With HSE06 (relaxed in HSE06), we obtain for a substitutional nitrogen impurity (N_O) in amorphous InGaZnO$_4$ prepared by melt quenching at 3 K/ps (at an O site originally bonded to Ga at 1.84 Å, Ga at 1.86 Å, In at 2.20 Å) (remark: a learned potential made the glass; not checked against measurements, and a related check on crystals missed; one site in one model) an O-vacancy filling reaction energy vs. ½N$_2$ (q$_{empty}$ = 0, q$_{filled}$ = -1, E$_F$ at CBM, favorable below zero) of -0.84 eV and an O-vacancy filling reaction energy vs. ½N$_2$ (q$_{empty}$ = +2, q$_{filled}$ = -1, E$_F$ at CBM, favorable below zero) of -2.73 eV.